Calculations on orthorhombic AuLaBa [Cmcm, No. 63] with r²SCAN yield a mean atomic volume of 34.7 Å³/atom.